Calculations on a substitutional In impurity at the Sn site in NbNiSn (P6$_{3}$/mmc) (1 in every 12 substituted) with HSE yield a near-Fermi-level density of states (DOS, window half-width ≈ 0.4 eV) of 0.429 states/eV per atom.
Calculations on CaYAu$_{2}$Ga$_{4}$ (Amm2) with vdW-DF-C09 yield a near-Fermi-level density of states (DOS, window half-width ≈ 0.4 eV) of 0.290 states/eV per atom.